{"compound": "gas-phase reaction NHF2 → NF2 + H", "method": "PBE0-D3(BJ)", "interatomic distance from nitrogen to the hydrogen atom of the leaving ligand in the reactant [angstrom]": 1.026, "total Wiberg-Mayer bond index to the leaving ligand": 0.85, "relaxed stretching force constant of the bond being broken [N/m]": 638, "Bader charge of the leaving ligand in the reactant [e]": 0.40, "vertical electronic dissociation energy (unrelaxed fragments) [kJ mol⁻¹]": 327}